Calculated properties

Compound; Case; Method; Remark; Et − Ev (-2/-3), InP [eV]
an In vacancy near the interface of Al2O3 on In-terminated InP(001); 0.2 Å into the InP from interface 1, the upper cation-terminated (001) face of InP against Al2O3, at a site bonded to 3 O + 2 P; HISS; "one site in one model; a metastable level in HSE06; not converged with the cell's size; a charge may be bound only by the small cell; the same calculation in HSE06 missed its lab check"; 1.26